DFT results

[BEEF-vdW on rev-vdW-DF2 geometries] pristine MgO(100), ordered monolayer of the sulfonic acid C18H38O3S (R-SO3H → RSO3* + H*, R = octadecyl, H* on a surface anion), 3.79 molecules/nm², 1 per cell (remark: this kind of calculation missed its lab check; such changes were mostly too negative): work function shift ΔΦ on coating (vacuum-level step, excluding band bending) = 0.96 eV
[rev-vdW-DF2] pristine TiC(100), ordered monolayer of the thiol C12H26S (R-SH → RS* + ½ H2, R = dodecyl), 3.57 molecules/nm², 1 per cell (remark: this kind of calculation missed its lab check; such changes were mostly too negative): work function shift ΔΦ on coating = -1.80 eV
[rev-vdW-DF2] bare Ta(110) surface, ordered monolayer of the alkyne C10H18 (R-C≡CH → RCC* + ½ H2, R = octyl), 5.21 molecules/nm², 2 per cell (remark: this kind of calculation missed its lab check; such changes were mostly too negative): work function shift ΔΦ on coating = -0.90 eV
[optB88-vdW on rev-vdW-DF2 geometries] adsorbate-free β-phase Ga2O3(010), ordered monolayer of the carboxylic acid C19H38O2 (R-COOH → RCOO* + H*, R = octadecyl, H* on a surface anion), 2.91 molecules/nm², 2 per cell (remark: this kind of calculation missed its lab check; such changes were mostly too negative): work function shift ΔΦ on coating (vacuum-level step, excluding band bending) = -1.51 eV
[rev-vdW-DF2] bare tetragonal SrTiO3(001), SrO-ended, ordered monolayer of the sulfonic acid C8H18O3S (R-SO3H → RSO3* + H*, R = octyl, H* on a surface anion), 4.95 molecules/nm², 3 per cell (remark: this kind of calculation missed its lab check; such changes were mostly too negative): work function shift ΔΦ on coating (vacuum-level step, excluding band bending) = 1.95 eV
[rev-vdW-DF2] OH-terminated α-Al2O3(0001) with a bridging OH density of 15.3 nm⁻², ordered monolayer of the aminosilane C15H35NOSi (O-H* + R-SiMe2(NMe2) → O-SiMe2R* + HNMe2, R = 11-hydroxyundecyl), 2.56 molecules/nm², 2 per cell (remark: this kind of calculation missed its lab check; such changes were mostly too negative): work function shift ΔΦ on coating (vacuum-level step, excluding band bending) = -0.39 eV
[rev-vdW-DF2] bare Pt(111) surface, ordered monolayer of the alkyne C20H38 (R-C≡CH → RCC* + ½ H2, R = octadecyl), 4.28 molecules/nm², 2 per cell (remark: this kind of calculation missed its lab check; such changes were mostly too negative; includes a rearrangement of the surface): work function shift ΔΦ on coating = -2.17 eV
[r²SCAN+rVV10 on rev-vdW-DF2 geometries] bare Al(111), ordered monolayer of the thiol C8H18S (R-SH → RS* + ½ H2, R = octyl), 4.84 molecules per nm², 1 per cell (remark: this kind of calculation missed its lab check; such changes were mostly too negative; a thicker slab binds a little more weakly): work function shift ΔΦ on coating = -0.95 eV